DFT results

* RuS2 (space group Pnnm, orthorhombic): r²SCAN + spin-orbit coupling valence-band spin splitting 0.00 meV, spin-splitting parameter α of the valence band 0.00 eV Å, spin splitting ΔCB 0.00 meV, conduction-band spin-splitting coefficient α 0.00 eV Å
* AgKSbSe3 (space group P21/m, monoclinic): r²SCAN+rVV10 CIE 1976 lightness 59, a* value -1, CIE b* -10, metric chroma C*ab 10
* BaAg2TiF8 (space group P2/m): r²SCAN shear elastic modulus 13.2 GPa, Young modulus 35.7 GPa, Poisson's ratio 0.35, calculated density 4.87 g/cc, bulk modulus of elasticity 33.6 GPa, universal elastic anisotropy (AU) 2.9
* Sr6Te3SeS2 (space group C2/m): r²SCAN+rVV10 ΔEf -2.21 eV per atom
* Zn2RuY8 (space group C2/m, monoclinic): r²SCAN d ln M/d ln V 1.27, bulk modulus of elasticity 54.7 GPa
* PtTiCa (space group P4/nmm, tetragonal): r²SCAN ΔEf -0.79 eV per atom
* Pt6Ca2Si3 (space group P-62m, hexagonal): r²SCAN shear elastic modulus 47.2 GPa, Young modulus 128 GPa, Poisson's ratio 0.36, calculated density 11.5 g/cc, bulk modulus of elasticity 147 GPa, universal elastic anisotropy (AU) 0.05
* Ta2Cr3Ge (space group R-3m): r²SCAN unsigned quadrupole coupling constant (QCC) of Cr 23.0 MHz, highest NQR transition frequency for Cr 12.2 MHz, Vzz(Ge) -9.23 ×10²¹ V/m², asymmetry parameter η of the Ge EFG tensor 0.00, unsigned quadrupole coupling constant (QCC) of Ge 43.8 MHz, highest NQR transition frequency for Ge 7.29 MHz
* Zn6Au3La2 (space group P-62m, hexagonal): r²SCAN bulk modulus K 78 GPa
* Nb2Te6I (space group P21/c, monoclinic): r²SCAN+rVV10 electron effective mass along the b axis 0.88 m_0, effective mass mn* for electrons 3° away from [10−1] 0.99 m_0, [101]-direction electron mass 1.5 m_0
* MgYCsI6 (space group P312, trigonal): r²SCAN+rVV10 Bader partial charge averaged over Cs sites 0.85 e, Bader partial charge averaged over Y sites 1.99 e, Bader partial charge averaged over Mg sites 1.68 e, Bader partial charge averaged over I sites -0.75 e
* Fe6Ca2P5 (space group I4/mmm, tetragonal): r²SCAN d ln M/d ln V 1.30, bulk modulus of elasticity 59.3 GPa
* HfCoKSe3 (space group P21/m, monoclinic): r²SCAN shifted to the HSE06 gap refractive index at 589 nm for light polarized at 23° to a 2.59, refractive index along the b axis at 589 nm 3.23, principal refractive index at 589 nm (axis inclined 45° to c) 3.14
* ordered SrTe0.5Se0.5 (space group R-3m, rhombohedral): r²SCAN+rVV10 B/G 1.54, longitudinal sound velocity 4.03 km s⁻¹, transverse speed of sound 2.38 km s⁻¹, average sound speed v_avg 2.63 km s⁻¹, TD 243 K, glass limit of κ_lat 0.47 W/mK
* NiCdKCl6 (space group C2, monoclinic): r²SCAN+U+rVV10 electron effective mass along the b axis 2.3 m_0
* Sr2In3Al (space group Cm): r²SCAN worst-axis ρ0λ 60.9 ×10⁻¹⁶ Ω m²
* CeYO2Te (space group I4mm): r²SCAN shifted to the HSE06 gap calculated onset–gap separation (E_onset − E_gap) 0.44 eV, direct-transition absorption onset at α = 10 × 10⁴ cm⁻¹ 2.90 eV, α_dir(589 nm) 0.00 per μm, theoretical maximum power conversion efficiency of a 0.5 μm thick solar cell from direct absorption 7.8 %
* IrV2Si (space group Immm, orthorhombic): r²SCAN Im ε_inter at ħω = 3 eV 21, Im ε_inter at ħω = 5 eV 14
* RaGd2PdO5 (space group P4/mbm): r²SCAN Vzz(Ra) -20.6 ×10²¹ V/m², asymmetry parameter η of the Ra EFG tensor 0.00, Vzz(Gd) 11.2 ×10²¹ V/m², asymmetry parameter η of the Gd EFG tensor 0.07, unsigned quadrupole coupling constant (QCC) of Gd 344 MHz, highest NQR transition frequency for Gd 172 MHz
* RuFrF6 (space group R-3m, rhombohedral): r²SCAN hull distance 0.0 meV/atom, calculated density 4.69 g/cc, E_form (SOC) -2.383 eV per atom
* Rh4CrGe2 (space group R-3m, rhombohedral): r²SCAN electronic DOS at the Fermi energy 0.28 per eV per atom
* CaMoO4 (space group I41/amd): r²SCAN second-order elastic constant C11 151 GPa, second-order elastic constant C12 34.0 GPa, second-order elastic constant C13 46.9 GPa, second-order elastic constant C33 159 GPa, second-order elastic constant C44 25.8 GPa, second-order elastic constant C66 10.7 GPa
* WNaCsS4 (space group P21/m, monoclinic): r²SCAN + spin-orbit coupling valence-band spin splitting 0.00 meV, spin-splitting parameter α of the valence band 0.00 eV Å, spin splitting ΔCB 0.00 meV, conduction-band spin-splitting coefficient α 0.00 eV Å
* Au3Cu2Pt (space group C2/m, monoclinic): r²SCAN DOS at the Fermi level (SOC included) 0.31 per eV per atom
* C16H16BeN2O3 (space group P-1, triclinic): r²SCAN+rVV10 energy separation between the two highest valence bands 0.01 eV
* C7H5ClN2O2 (space group P-1, triclinic): r²SCAN+rVV10 shifted to the HSE06 gap principal refractive index at 589 nm (36° from b) 1.50, refractive index at 589 nm for light polarized at 51° to a 1.97, principal refractive index at 589 nm (axis inclined 27° to c) 2.20
* NaK2HTe (space group P4/mmm, tetragonal): r²SCAN+rVV10 shifted to the HSE06 gap calculated onset–gap separation (E_onset − E_gap) 0.99 eV, direct-transition absorption onset at α = 10 × 10⁴ cm⁻¹ 3.79 eV, α_dir(589 nm) 0.00 per μm, theoretical maximum power conversion efficiency of a 0.5 μm thick solar cell from direct absorption 1.0 %
* C26H32Cl2MnN4O2 (space group P-1, triclinic): r²SCAN+rVV10 magnetisation μ0M 0.097 T
* C14H17ClN2OS2 (space group P-1, triclinic): r²SCAN+rVV10 Bader partial charge averaged over C sites 0.20 e, Bader partial charge averaged over H sites 0.07 e, Bader partial charge averaged over O sites -1.24 e, Bader partial charge averaged over N sites -1.30 e, Bader partial charge averaged over S sites 0.05 e, Bader partial charge averaged over Cl sites -0.27 e
* Ca10As6O24S (space group P-3, trigonal): r²SCAN pressure derivative of the band gap 57.7 meV/GPa, calculated derivative of the band gap with respect to ln V -4.78 eV, calculated hydrostatic deformation potential of the lowest direct gap (dE/d ln V) -4.83 eV, bulk modulus of elasticity 82.9 GPa
* Mn3C (space group Cmcm, orthorhombic): r²SCAN partial DOS of Mn 3d states at EF per eV and Mn atom 0.66, partial DOS of C 2p states at EF per eV and C atom 0.13
* Ca4SbAsO (space group I4mm, tetragonal): r²SCAN ⟨V_Bader⟩(Ca) 14.3 Å³, ⟨V_Bader⟩(Sb) 52.4 Å³, ⟨V_Bader⟩(As) 44.4 Å³, ⟨V_Bader⟩(O) 16.0 Å³